{"compound": "Mg2ZnO3(10-12) surface", "space_group": "P-3m1", "system": "top layer Mg2ZnO3, then Mg2ZnO3, from the bulk band edges", "method": "HSE06 hybrid DFT", "conduction band minimum below the vacuum level [eV]": 1.06}
{"compound": "M'-type gadolinium orthotantalate(0 1 0) surface", "system": "top layer 2 O, then Gd, from the bulk band edges", "method": "r2SCAN meta-GGA", "conduction band minimum below the vacuum level [eV]": 3.23}
{"compound": "Sr2CaMoO6(1 0 0) surface", "space_group": "Pmmn", "system": "top layer 2 O, then Sr2CaMoO2, from the bulk band edges", "method": "HSE06 hybrid DFT", "conduction band minimum below the vacuum level [eV]": 3.44}
{"compound": "KPb2Br5(0 0 1) surface", "space_group": "I4/mcm", "system": "top layer a half layer of K, then 2 Br, from the bulk band edges", "method": "HSE06 hybrid DFT", "conduction band minimum below the vacuum level [eV]": 2.34}
{"compound": "SbB2O4F", "space_group": "P32", "system": "(10-10) surface, ending in O over SbF, from the bulk band edges", "method": "HSE06 hybrid DFT", "conduction band minimum below the vacuum level [eV]": 2.33}
{"compound": "CsCuS4(0 1 1) surface", "space_group": "P212121", "system": "top layer Cs, then S, from the bulk band edges", "method": "HSE06 hybrid DFT", "conduction band minimum below the vacuum level [eV]": 1.71}
{"compound": "BiScSe3", "space_group": "P21/m", "system": "(10-1) surface, ending in Se over Se and Sc, from the bulk band edges", "method": "r²SCAN+rVV10", "conduction band minimum below the vacuum level [eV]": 4.51}
{"compound": "AgC5O3NH4S", "space_group": "C2", "system": "(101) surface, ending in O over H, from the bulk band edges", "method": "HSE06 hybrid DFT", "conduction band minimum below the vacuum level [eV]": 3.09}
{"compound": "Cu2CdSiSe2S2", "space_group": "C2", "system": "(101) surface, ending in Cu2CdSiSe2S2 over Cu2CdSiSe2S2, from the bulk band edges", "method": "HSE06 hybrid DFT", "conduction band minimum below the vacuum level [eV]": 4.14}
{"compound": "CdAl4As4Se(11-20) surface", "space_group": "R3m", "system": "top layer CdAl4As4Se, then CdAl4As4Se, from the bulk band edges", "method": "r2SCAN meta-GGA", "conduction band minimum below the vacuum level [eV]": 3.65}
{"compound": "β-chromium(III) arsenate(0 1 0) surface", "system": "top layer a half layer of Cr, then O, from the bulk band edges", "method": "r²SCAN+U", "conduction band minimum below the vacuum level [eV]": 3.80}
{"compound": "CrTaF6(0 0 1) surface", "space_group": "I4/mmm", "system": "top layer F, then CrTaF4, from the bulk band edges", "method": "r2SCAN meta-GGA", "conduction band minimum below the vacuum level [eV]": 3.68}
{"compound": "CaMoF6(0001) surface", "space_group": "R-3", "system": "top layer 3 F, then Mo, from the bulk band edges", "method": "r²SCAN+U", "conduction band minimum below the vacuum level [eV]": 5.97}
{"compound": "CdSb2(1 0 0) surface", "space_group": "I4122", "system": "top layer Sb, then 2 Cd, from the bulk band edges", "method": "r²SCAN+rVV10", "conduction band minimum below the vacuum level [eV]": 4.93}
{"compound": "barium manganese arsenide(1 0 3) surface", "space_group": "I4/mmm", "system": "top layer Mn, then As, from the bulk band edges", "method": "r2SCAN meta-GGA", "conduction band minimum below the vacuum level [eV]": 3.06}
{"compound": "Ba2Sn(0 0 1) surface", "space_group": "Pnma", "system": "top layer Ba, then Sn, from the bulk band edges", "method": "r2SCAN meta-GGA", "conduction band minimum below the vacuum level [eV]": 1.87}